When single Au adatom on a freestanding 1T-ZrS2 monolayer is calculated with HSE06 (remark: depends on the cell's size; not checked against measurements), the E_form (neutral, fcc Au reference) is 1.98 eV.
We ran rev-vdW-DF2 on Sn on Se's site in free-standing monolayer InSe (remark: a lower bound, as the guest's own compounds aren't counted; not checked against measurements) and found that its neutral-state formation energy at In-rich chemical potentials, with alpha-phase tin as the Sn source is 1.52 eV and its neutral-state formation energy at Se-rich chemical potentials, with alpha-phase tin as the Sn source is 2.41 eV.